First-principles data

With r²SCAN+U, we obtain for Ca2Mo3O8 (P-1) (at 600 K) a frequency below which heat is carried in 100 nm grains (50%) of 82 cm-1 and a frequency below which heat is carried in 100 nm grains (90%) of 236 cm-1.
With r²SCAN+rVV10, we obtain for beta-hafnium nitride bromide (at a temperature of 300 K) a frequency below which heat is carried in 100 nm grains (50%) of 96 cm-1 and a frequency below which heat is carried in 100 nm grains (90%) of 172 cm-1.
Calculations on BaErCuSe3 (Cmcm) (at a temperature of 300 K) with r²SCAN+rVV10 yield a frequency below which heat is carried in 100 nm grains (50%) of 49 cm-1 and a frequency below which heat is carried in 100 nm grains (90%) of 112 cm-1.
Calculations on CaIn2O4 (calcium indium oxide) (Cmcm) (at a temperature of 600 K) with r2SCAN yield a frequency below which heat is carried in 100 nm grains (50%) of 93 cm-1 and a frequency below which heat is carried in 100 nm grains (90%) of 321 cm-1.
With r2SCAN, we obtain for hexagonal lanthanum sesquioxide (P-3m1) (at a temperature of 300 K) a frequency below which heat is carried in 100 nm grains (50%) of 87 cm-1 and a frequency below which heat is carried in 100 nm grains (90%) of 304 cm-1.
Calculations on In2O(PO4) (P-1) (at a temperature of 300 K) with r2SCAN yield a frequency below which heat is carried in 100 nm grains (50%) of 64 cm-1 and a frequency below which heat is carried in 100 nm grains (90%) of 217 cm-1.
Calculations on LiCrP2O7 (lithium chromium diphosphate) (P21) (at a temperature of 300 K) with r²SCAN+U yield a frequency below which heat is carried in 100 nm grains (50%) of 79 cm-1 and a frequency below which heat is carried in 100 nm grains (90%) of 210 cm-1.
With r2SCAN, we obtain for Ga2O(PO4) (P-1) (at 300 K) a frequency below which heat is carried in 100 nm grains (50%) of 111 cm-1 and a frequency below which heat is carried in 100 nm grains (90%) of 373 cm-1.